[optB88-vdW//r2SCAN+rVV10] clean Ru(0001) surface, reaction [C5H9O2]* + Hf(NMe2)4 → NMe2* + [C5H9O2]Hf(NMe2)3* (Hf(NMe2)4 = tetrakis(dimethylamido)hafnium) at a full inhibitor layer of pivalic acid (bound by tBuCOOH → C5H9O2* + ½ H2; 3.8 per nm²), 1.57 nm² cell (remark: not checked against measurements; a chelated product may be lower; a product has no bond to the surface, and might desorb): E(adsorbed products) − E(separated reactants) = -0.80 eV
[RPBE//rev-vdW-DF2] detachment of (CH3)3CN from the Mo adatom of Mo((CH3)3CN)* on Mo(110), with (CH3)3CN remaining on the surface (remark: this method puts whole depositions too far uphill; a bond is so stretched that an adsorbate may be little more than its pieces; a ligand is bound by another atom than usual): reaction energy relative to isolated adsorbed species, without coadsorbate interactions = -0.23 eV